Simulation summary

entrance-channel complex of the gas-phase MoF5 + SiH2Cl2 → MoClF4 + SiH2ClF exchange reaction, doublet | ωB97X-D3(BJ) | Si-F distance (bond that the reaction forms) 2.78 Å | Si-F Mayer bond order (bond that the reaction forms) 0.05
c-silicon, substitutional boron complexed with substitutional nitrogen (B_Si–N_Si), charge -1, C3v symmetry, local vibrational mode: the highest of 2, 2-fold degenerate | HSE06 at r²SCAN's lattice | harmonic wavenumber (64-site cell, one k-point) 726 cm-1
polar orthorhombic (Pca21) Hf0.5Zr0.5O2 with Al on 6.25% of the cation sites, Sc on 6.25% of the cation sites and compensating vacancies on 3.12% of the O sites, stress-free, one quasi-random Hf14Zr14Al2Sc2O62 cell, single domain, axis 1 the long one and 3 along the polarization as counted from fluorite | r²SCAN (remark: not checked against measurements; a more distorted form of the stress-free polar phase is lower; uncertain, as one strain is very soft) | piezoelectric constant d33 -3.1 pm/V | piezoelectric constant d31 -4.5 pm/V | piezoelectric constant d32 -4.2 pm/V | piezoelectric constant d15 -6.8 pm/V | piezoelectric constant d24 17.3 pm/V
gas-phase ion-pair formation e⁻ + SiMe3(NHtBu) → SiMe3⁻ + NHtBu⁺ (rearranged) + e⁻ | r²SCAN-D4//ωB97X-D3(BJ) (remark: not checked against measurements) | thermochemical threshold energy at 0 K 8.37 eV
solid Rh(C8H8)(C5H5) (C8H8 has SMILES C1=CC=CC=CC=C1), molecular crystal, space group P21/c, 4 formula units per primitive cell, hypothetical packing copied from the Co analogue | rev-vdW-DF2 | mean Rh-C bond length 2.197 Å | shortest intermolecular C-H contact 2.60 Å | shortest intermolecular H-H contact 2.17 Å | shortest intermolecular C-C contact 3.50 Å | shortest intermolecular Rh-C contact 4.09 Å
underdense amorphous InGaZnO4 of density 5.53 g/cm³, metal atom (of those within 4 Å) whose 1s level changes most at interstitial H (charge +1) | r²SCAN ΔSCF (remark: not checked against measurements; a learned potential made the glass; some sites include a lasting rearrangement of the glass) | scatter (1σ) of the core-level Ga 2p binding-energy shift (over 10 sites where that is Ga) 0.29 eV | scatter (1σ) of the core-level In 3d binding-energy shift (over 11 sites where that is In) 0.32 eV
bare Cu(111), one impact of a neutral 50 eV Ar atom, incident along the normal, aimed at a point 0.1 Å from the middle of the widest gap between the top atoms, on a line that passes 1.36 Å from Cu at the top and 1.47 Å from Cu at the top, slab at 0 K, depths below the host's highest atom, negative above it | r²SCAN molecular dynamics (remark: one trajectory, not a mean) | depth of the projectile (at 0.8 fs) -3.72 Å | depth of the projectile (at 5 fs) -3.07 Å | depth of the projectile (at 9.2 fs) -2.42 Å | depth of the projectile (at 13.4 fs) -1.77 Å | depth of the projectile (at 17.8 fs) -1.12 Å | depth of the projectile (at 21.6 fs) -0.62 Å
a-SiOCN (11 at.% H, Si40O40N18C10H14 supercell), reaction Si-N + HF → Si-F + H-N of one molecule with one Si-N bond, at one 1.75 Å bond picked for a low product, with the attacked Si bonded to 2 O and 2 N, and the leaving N to 3 Si at angles of 125° and 126° to the bond, before the molecule comes | r²SCAN+rVV10 (remark: the glass is a bond-switching model) | Bader charge of the attacked Si 3.18 e | Bader charge of the leaving N -2.29 e
amorphous oxide of In and Ga in the atomic ratio 3:1, O atom (bonded to 3 In and 1 Ga; 3.46 Å from the defect) at an O vacancy holding two H (charge 0; as two H on metals; the missing O was bonded to 2 In and 2 Ga; nearest metals Ga at 2.1 Å, In at 2.1 Å, Ga at 2.2 Å, In at 2.5 Å and Ga at 3.3 Å) | HSE06 on r²SCAN geometries (remark: such values missed their lab check; a learned potential made the glass) | quadrupole coupling C_Q of ¹⁷O 1.11 MHz
bare, unpassivated (10-10) AlN, F atom (bonded to W; F-W 1.87 Å) of intact adsorbed WF6, coverage 1.08 per nm² | r²SCAN ΔSCF on r²SCAN+rVV10 geometries (remark: not checked against measurements; partly dissociated, with a bond stretched by over 18%; at best metastable, as a reacted form is lower; less sure, as electrons probably drifted into a level that the hole pulls down) | core-level F 1s binding-energy shift (relative to F bonded to W in gaseous WF6) -3.44 eV | final-state (screening) part of the F 1s shift (relative to F bonded to W in gaseous WF6) -1.79 eV
anatase cell of 12 TiO2 units in which zinc replaces 1 of the titanium atoms and 1 oxygen atom is missing, lowest arrangement found, stress-free, space group Cm, the ideal anatase cell's axes a ≤ b, single domain at 0 K and fixed strain | PBEsol (remark: the same calculation in r2SCAN+rVV10 missed its lab check) | permittivity between fields of ±1 MV/cm (along b) 50.3 | polarization induced by 1 MV/cm (along b, in the stiffer sense) 4.36 μC/cm² | energy density stored at 1 MV/cm (along b, in the stiffer sense) 2.17 J/cm³ | polarization induced by 1 MV/cm (along b, in the softer sense) 4.38 μC/cm² | energy density stored at 1 MV/cm (along b, in the softer sense) 2.18 J/cm³
Mo* on Mo(110) in the presence of 7.1 preadsorbed C* per nm², 1.12 nm² cell | RPBE//rev-vdW-DF2 (remark: the same calculation in rev-vdW-DF2 missed its lab check on clean surfaces; the surface itself rearranges; the layer rearranges into a lower form than its reference; the layer has a lower arrangement that the search missed; the search may have missed a lower arrangement of the layer; may include a further rebuilding of the surface) | formation energy (against Mo(s)) -0.35 eV | change in adsorption energy from the clean surface (positive if weaker) -1.34 eV
HfO2 in the tetragonal P42/nmc structure with La replacing 6.25% of the cations, charge-balanced by vacancies on 1.56% of the O sites, clamped to the polar phase's (111) plane at +2% biaxial strain, in its own lowest orientation, one quasi-random Hf30La2O63 cell | r²SCAN+rVV10 (remark: the tetragonal cell is distorted, and is tetragonal only on average) | mean Born effective charge of La 4.21 e | mean Born effective charge of Hf 5.17 e | mean Born effective charge of O -2.60 e
gas-phase dissociative ionization e⁻ + InMe(SMe) → In(SMe) + CH3⁺ + 2 e⁻ | r²SCAN-D4//ωB97X-D3(BJ) (remark: not checked against measurements) | thermochemical threshold energy at 0 K 11.01 eV
1 ML H(fcc)/Ru(0001), C atom (in C6H12; bonded to H and 2 C, and to Ru of the surface; C-C 1.49 to 1.53 Å, C-surface Ru 2.17 Å) of reacted 3-hexyne (turned into C6H11 (with H from the slab, on H and Ru)), coverage 0.99 per nm² | r²SCAN on r²SCAN+rVV10 geometries (remark: other products may be lower) | Bader charge of C (ground state) -0.12 e | Bader charge of C (with the core hole, counting its charge) -1.05 e | adsorbate's gain of Bader electrons with the core hole (which overstates the charge transfer) 0.82
otherwise H-covered Si(001)-2×1, reaction SiH3Cl(g) → SiH3* + Cl* (dissociative adsorption; SiH3 goes to the Ge atom and Cl to the Si atom) at neighbouring atoms of two dimers in one row (bare Si and bare Ge), 2.36 nm² cell | transition-state theory on HSE06-D3(BJ)//r²SCAN+rVV10 (remark: r2SCAN+rVV10 missed its lab check on barriers) | log10 of the rate constant of crossing the barrier in s⁻¹ (from the adsorbed state, 800 °C) 11.3 | log10 of the rate constant of crossing the barrier in s⁻¹ (from the adsorbed state, 1000 °C) 11.5
reaction of the OH⁻ anion with Si(OSiH3)2Cl–OSiH3 (model compound for SiO2) that cleaves the Si–O linkage in water, 3 further explicit waters, etchant at 1 mol/L, associative path | ωB97M-V/SMD//B3LYP-D4 (remark: this method missed its lab check) | Gibbs energy barrier at 25 °C (largest rise from the reactants or any minimum reached first) 59.6 kJ/mol | log10 of the Eyring rate per bond in s⁻¹ (25 °C, 1 mol/L of etchant) 2.4 | log10 of the second-order Eyring rate constant per bond in L mol⁻¹ s⁻¹ (25 °C, dilute limit) 2.4
porous carbon-doped oxide (SiCOH) with a methyl-to-silicon ratio of 2:3 (Si27C18O45H54 supercell), reaction Si-CH3 + H2 → Si-H + CH4 of one molecule with one Si-CH3 bond, at one 1.83 Å bond picked for a low product, with the attacked Si bonded to 3 O and 1 C, and the leaving C to 3 H and 1 Si at angles of 110°, 110° and 111° to the bond, in the product | r²SCAN+rVV10 (remark: the glass is a bond-switching model) | distance from the attacked Si to the molecule's attacking H 1.46 Å
polar Pca2₁ phase of ZrO2 with 6.25 cat.% Nd and compensating vacancies on 1.56% of O sites, stress-free, one quasi-random Zr30Nd2O63 cell, single domain, axis 1 the long one and 3 along the polarization as counted from fluorite | HSE06 (remark: not checked against measurements) | elastic constant C44 83 GPa | elastic constant C55 69 GPa | elastic constant C66 104 GPa
dissociative electron ionisation of isolated WCl(OH) (products: WCl, OH⁺, 2 e⁻) | ωB97M-V//ωB97X-D3(BJ) (remark: not checked against measurements; a ground state's spin is unsure) | thermochemical threshold energy at 0 K 18.26 eV
one iodine atom incorporated on the silicon sublattice of CoSi at 3.0 Å below the Co/Si-terminated (100) face | rev-vdW-DF2 | height of I above the clean surface's top atoms -2.83 Å | displacement of I from the lattice site 0.16 Å | distance from I to the nearest Co 2.38 Å | distance from I to the nearest Si 2.81 Å | Bader charge of I 0.02 e | largest displacement of a host atom 0.52 Å
gaseous Rh(O2CH), name: (formato)rhodium | binary-encounter-Bethe (BEB) theory on Hartree-Fock orbitals with an ωB97M-V threshold (remark: not checked against measurements; Hartree-Fock's electronic state may differ from DFT's) | total electron-impact ionization cross section at 10 eV 0.103 Å² | total electron-impact ionization cross section at 12 eV 0.434 Å² | total electron-impact ionization cross section at 15 eV 1.58 Å² | total electron-impact ionization cross section at 20 eV 3.62 Å² | total electron-impact ionization cross section at 30 eV 6.70 Å² | total electron-impact ionization cross section at 50 eV 9.44 Å²
H interstitial near the interfaces of a HfO2/SiO2/Si(001) gate stack, 0.2 Å into the Si from interface 1, the upper (001) face of Si against SiO2, bonded to 2 Si at charge +1, bonded to 1 Si at charge -1 | HSE06 (remark: one site in one model; this method missed its lab check) | effective correlation energy U (charge 0) 0.22 eV
a-HfO2 with an OH site density of 6.7 sites/nm², reaction C5HF6O2* + H* → Hhfac at a full inhibitor layer of hexafluoroacetylacetone (enol) (bound by Hhfac + OH* → C5HO2F6* + H2O; 2.5 per nm²), 1.19 nm² cell | transition-state theory on rev-vdW-DF2//r²SCAN+rVV10 (remark: r2SCAN+rVV10 missed its lab check on layers' densities and losses; one patch of a glass that a learned potential made) | Arrhenius activation energy of the forward reaction (250 °C) 1.57 eV | log10 of the rate constant of the forward reaction in s⁻¹ (250 °C) -1.7 | log10 of the reverse rate constant in s⁻¹ (250 °C) 12.7
compacted amorphous SiO2, one CH4 molecule, at one cell's lowest site, centred 2.45 Å from the nearest atom of the undisturbed glass, closest contact H to O 2.18 Å | r²SCAN+rVV10 (remark: not checked against measurements; the glass is a bond-switching model) | solution energy (from the free gas, negative if bound) 0.40 eV | zero-point correction to the solution energy 0.12 eV
gaseous SiH2Br2, name: dibromosilane | ωB97M-V//ωB97X-D3(BJ) | Si 3p share of the extra electron's orbital in the relaxed anion 42 % | Br 4p share of the extra electron's orbital in the relaxed anion 35 % | Si 3s share of the extra electron's orbital in the relaxed anion 18 % | root-mean-square radius of the extra electron's orbital in the relaxed anion 2.2 Å
a-Ta2O5 with an OH site density of 4.7 sites/nm², reaction O-H* + Hf(NMe2)4 → O-Hf(NMe2)3* + HNMe2 (Hf(NMe2)4 = tetrakis(dimethylamido)hafnium) at a full inhibitor layer of (dimethylamino)trimethylsilane (bound by SiMe3(NMe2) + H* → SiC3H9* + C2H7N; 3.9 per nm²), less one molecule per cell,, 1.27 nm² cell, gas at 10 Pa | transition-state theory on optB88-vdW//r²SCAN+rVV10 (remark: not checked against measurements; an unconfirmed saddle; one patch of a glass that a learned potential made; the slab has a lower form; with estimated vibrations) | Arrhenius activation energy of the reaction from the adsorbed state (250 °C) 0.27 eV | log10 of the rate constant of the reaction from the adsorbed state in s⁻¹ (250 °C) 7.2 | log10 of the reverse rate constant in s⁻¹ (250 °C) 11.3 | log10 of the reaction probability per collision (250 °C) -4.6
gaseous tris(methylcyclopentadienyl)scandium (Sc(MeCp)3), C atom (bonded to 3 C and Sc; one of 3 alike), isolated molecule | r²SCAN+rVV10 | shortest bond length C-C 1.41 Å | longest bond length C-C 1.49 Å | bond length C-Sc 2.61 Å
La,Ce-codoped polar orthorhombic (Pca2_1) ZrO2 with La on 12.5% and Ce on 6.25% of the cation sites and compensating vacancies on 3.12% of the O sites, stress-free, one quasi-random Zr26La4Ce2O62 cell | LDA (remark: not checked against measurements; the polar phase is strongly distorted) | mean optical permittivity 5.55
non-crystalline Si3N4 with 4.3 surface NH2 and 4.3 surface NH per square nanometer, reaction N-H* + MoO2Cl2 → N-MoO2Cl* + HCl at a full inhibitor layer of benzotriazole (bound by benzotriazole + NH2* → C6H4N3* + NH3; 3.4 per nm²), 1.16 nm² cell | optB88-vdW//r²SCAN+rVV10 (remark: not checked against measurements; a higher saddle may lie on the way; an unconfirmed saddle; its edge-sharing tetrahedra may be unusually reactive; one patch of a glass that a learned potential made; the slab has a lower form) | transition-state energy (relative to the separated reactants) 0.88 eV | activation barrier (from the adsorbed state) 1.75 eV
cubic tantalum monocarbide [Fm-3m, No. 225], random substitution of tantalum by titanium, 2.9 per 100 lattice sites, or 6% of the Ta sites | PBEsol | density 14.1 g/cm³ | volume change from the perfect crystal with as many sites (uncertain by 0.5 points or more) -0.5 %
a-Al2O3 with an OH site density of 7.2 sites/nm², reaction ethanedithiol → C2H5S2* + H* (by S-H scission; ethanedithiol = 1,2-ethanedithiol), 1.11 nm² cell | r²SCAN+rVV10 (remark: this method missed its lab check on barriers; one patch of a glass that a learned potential made; the slab has a lower form) | activation barrier (from the adsorbed state) 0.69 eV | transition-state energy (relative to the separated reactants) -0.37 eV